Computed values

Cu2CdSiSe3S in Cm by r2SCAN meta-GGA => r2SCAN electronic dielectric constant 7.97
CdBeO2 (cadmium beryllium oxide) in #122 by r2SCAN meta-GGA => r2SCAN electronic dielectric constant 4.25
Sr6ScGa(BO3)6 in #148 by r2SCAN meta-GGA => r2SCAN electronic dielectric constant 3.12
SrCa2(PO4)2 in #166 by r2SCAN meta-GGA => r2SCAN electronic dielectric constant 3.02
Ca2CdSeS2 in Cmcm by r2SCAN meta-GGA => r2SCAN electronic dielectric constant 4.65
ordered Mg0.2Cd0.8O in #156 by r2SCAN meta-GGA => r2SCAN electronic dielectric constant 6.17
MgZr2O5 (magnesium zirconium oxide) in #63 by r2SCAN meta-GGA => r2SCAN electronic dielectric constant 3.73
BaCuSiTe3 in #7 by r2SCAN meta-GGA => r2SCAN electronic dielectric constant 7.59
ordered Mg0.25Cd0.5Zn0.25Te in #82 by r2SCAN meta-GGA => r2SCAN electronic dielectric constant 6.80
Si3As4 in #215 by r2SCAN meta-GGA => r2SCAN electronic dielectric constant 13.39
Mg4Te3S in P-4m2 by r2SCAN meta-GGA => r2SCAN electronic dielectric constant 4.79
Nd3Ga3Al2SnO14 in #150 by r2SCAN meta-GGA => r2SCAN electronic dielectric constant 3.64
BaTm2O4 (barium thulium oxide) in #63 by r2SCAN meta-GGA => r2SCAN electronic dielectric constant 3.97
Bi3VO7 (bismuth vanadium oxide) in #2 by r2SCAN meta-GGA => r2SCAN electronic dielectric constant 5.45
BaSrZrSnO6 in #216 by r2SCAN meta-GGA => r2SCAN electronic dielectric constant 4.11
K2NaAlAs2 (potassium sodium aluminum arsenide) in #72 by r2SCAN meta-GGA => r2SCAN electronic dielectric constant 5.75
ordered In0.125Ga0.875As in #216 by r2SCAN meta-GGA => r2SCAN electronic dielectric constant 11.99
LaSiBO5 in #152 by r2SCAN meta-GGA => r2SCAN electronic dielectric constant 3.29
CaLu2O4 (calcium lutetium oxide) in #63 by r2SCAN meta-GGA => r2SCAN electronic dielectric constant 3.94
Sr3As4 (strontium arsenide) in #43 by r2SCAN meta-GGA => r2SCAN electronic dielectric constant 9.72
ordered Mg0.25Zn0.75Te in #121 by r2SCAN meta-GGA => r2SCAN electronic dielectric constant 6.99
ordered Ga0.5Al0.5Te in #187 by r2SCAN meta-GGA => r2SCAN electronic dielectric constant 7.27
wurtzite MgTe by r2SCAN meta-GGA => r2SCAN electronic dielectric constant 4.99
SrGa2Te4 in Cccm by r2SCAN meta-GGA => r2SCAN electronic dielectric constant 8.13
elpasolite K2NaInF6 by r2SCAN meta-GGA => r2SCAN electronic dielectric constant 2.00
Ba2GeSi3O10 in P21 by r2SCAN meta-GGA => r2SCAN electronic dielectric constant 2.70
Sr2SiS4 in #11 by r2SCAN meta-GGA => r2SCAN electronic dielectric constant 4.43
Ag2ZnSiS4 in #7 by r2SCAN meta-GGA => r2SCAN electronic dielectric constant 5.81
Ca2HfO4 (calcium hafnium oxide) in #12 by r2SCAN meta-GGA => r2SCAN electronic dielectric constant 3.38
stannite Cu2CdSiTe4 in I-42m by r2SCAN meta-GGA => r2SCAN electronic dielectric constant 10.61
SrS2 (strontium sulfide) in #140 by r2SCAN meta-GGA => r2SCAN electronic dielectric constant 5.00
alpha-Mg2GeO4 by r2SCAN meta-GGA => r2SCAN electronic dielectric constant 3.00